DFT results

r²SCAN+U run on hexagonal Li2CrO2F in P63/mmc finished: net moment = 0.00 μB per atom
r²SCAN+rVV10 run on triclinic K2In2Al3F13 (potassium indium aluminum fluoride) in P-1 finished: net moment = 0.00 μB per atom
DFT-r2SCAN run on Mg2CoH5 in I4mm finished: net moment = 0.00 μB per atom
r²SCAN+U run on rhombohedral CrMoF6 (chromium molybdenum fluoride) in R-3 finished: net moment = 0.00 μB per atom